DFT results

trigonal Co2IO6 in P312 / DFT (r2SCAN) / formation energy per atom -0.8 eV atom⁻¹
rhombohedral LiEuTi2O6 in R3 / DFT (r2SCAN) / maximum atomic magnetic moment μ_max 5.94 μB / J_s 0.58 T / energy change from FM to the most stable non-FM ordering 1 meV per magnetic atom